Computed values

Cu2MgO4 (space group Fd-3m, cubic), start: HSE06 by DFT (HSE06) -> band gap of the HSE06 run from which G0W0 starts 2.07 eV
Ba2SrY2Cu2PtO10 (space group C2/m) by DFT (HSE06) -> band gap of the HSE06 run from which G0W0 starts 3.55 eV
MgFeVO4 (space group Imma, orthorhombic), start: HSE06 by DFT (HSE06) -> band gap of the HSE06 run from which G0W0 starts 2.12 eV
LaMnAsTe (space group Pmmn, orthorhombic), start: HSE06 by DFT (HSE06) -> band gap of the HSE06 run from which G0W0 starts 0.74 eV
Li5Nb2O8 (space group P1, triclinic), start: HSE06 by DFT (HSE06) -> band gap of the HSE06 run from which G0W0 starts 2.42 eV